First-principles data

Crystal & Symmetry & System & Functional & Remark & Result \\
\hline
AlInCu$_{2}$O$_{4}$ & P2/m & +1% biaxial strain in the (100) plane & DFT-r2SCAN & - & electron effective mass 0.56 m_0 \\
K$_{2}$O$_{8}$IBr & I$\bar{4}$m2 & - & DFT-PBEsol & without LO-TO splitting & highest-frequency Γ mode without LO–TO splitting 864 cm^-1 \\
LaKBr$_{4}$ & P4/mmm & - & PET-MAD-S 1.6 (machine-learned potential) & - & average volume per atom 34.3 Å³/atom \\
Ga$_{2}$Ir$_{2}$La & I4/mmm & - & DFT-r2SCAN & - & bulk modulus K 127 GPa \\